Simulation summary

Within r²SCAN+U, Mg$_{30}$MnAlO$_{32}$ [#123] is found to have a shortest Al–O bond length of 1.84 angstrom, a shortest Mg–O bond length of 2.00 angstrom and a shortest Mn–O bond length of 2.20 angstrom.
Within DFT (r2SCAN), Rb$_2$BeO$_2$ [#12] is found to have a shortest Be–O bond length of 1.50 angstrom and a shortest Rb–O bond length of 2.72 angstrom.
La3AuGeSe7 [P63] was studied in r²SCAN+rVV10, where its shortest Ge–Se bond length equals 2.33 angstrom, its shortest Au–Se bond length equals 2.54 angstrom and its shortest La–Se bond length equals 3.04 angstrom.
Within r²SCAN+U+rVV10, KAgCoCl$_6$ [#5] is found to have a shortest Co–Cl bond length of 2.43 angstrom, a shortest Ag–Cl bond length of 2.49 angstrom and a shortest K–Cl bond length of 3.07 angstrom.
NaLiMnTe$_2$ [#156] was studied in r²SCAN+rVV10, where its shortest Mn–Te bond length equals 2.69 angstrom, its shortest Li–Te bond length equals 2.72 angstrom and its shortest Na–Te bond length equals 3.15 angstrom.
Sr3Th2PuAs6 [C2/m] was studied in r²SCAN+rVV10, where its shortest Pu–As bond length equals 2.93 angstrom, its shortest Th–As bond length equals 2.98 angstrom and its shortest Sr–As bond length equals 3.16 angstrom.
Within r²SCAN+rVV10, ordered Cs$_{0.5}$Li$_{0.5}$BCl$_4$ [#148] is found to have a shortest B–Cl bond length of 1.86 angstrom, a shortest Li–Cl bond length of 2.61 angstrom and a shortest Cs–Cl bond length of 3.51 angstrom.
Ca$_3$MgPd$_2$ [#71] was studied in DFT (r2SCAN), where its shortest Ca–Pd bond length equals 2.89 angstrom and its shortest Mg–Pd bond length equals 2.93 angstrom.
BiCmI$_6$ [#5] was studied in r²SCAN+rVV10, where its shortest Bi–I bond length equals 3.08 angstrom and its d$_{NN}$(Cm–I) equals 3.08 angstrom.
Sc$_4$TiAs$_5$ [#87] was studied in DFT (r2SCAN), where its shortest Ti–As bond length equals 2.64 angstrom and its shortest Sc–As bond length equals 2.70 angstrom.
Within DFT (r2SCAN), Sc8O2N [P-3m1] is found to have a shortest Sc–O bond length of 2.05 angstrom and a shortest Sc–N bond length of 2.24 angstrom.
Within r²SCAN+U, Ga2I8PbU [P2/m, No. 10] is found to have a shortest U–I bond length of 2.97 angstrom, a shortest Ga–I bond length of 3.05 angstrom and a shortest Pb–I bond length of 3.23 angstrom.